Calculated properties

## ordered GeSe₀.₅Te₀.₅, Li substitutional on Ge (LiGe) (3-fold site) in a sheet, x_Li = 5.56%
HSE06 hybrid DFT results
computed widest gap near the Fermi level: 1.041 eV
computed gap between filled and empty levels: 0.000 eV

## VNi2Te3 (P21/m)
r2SCAN+D3(BJ) results
lattice constant a: 7.384 Å
lattice constant b: 3.652 Å
lattice constant c: 9.985 Å
density: 7.137 g/cm³
mean distance to the nearest neighbour: 2.493 Å
β of the conventional cell: 107.7 °

## foordite Nb₂O₆Sn, vanadium substitutional on Nb, 1 of 8 replaced
OFR2 results
remark: doubtful: it includes the strain energy of another functional's geometry
substitution energy: 1.57 eV

## double perovskite Ba₂MoNiO₆, neutral Li in an interstitial position (Liᵢ), simulation box of 40 atoms
r2SCAN meta-GGA results
remark: not the ground state
net spin moment of the cell: 9 μB
largest spin moment on one atom: 1.701 μB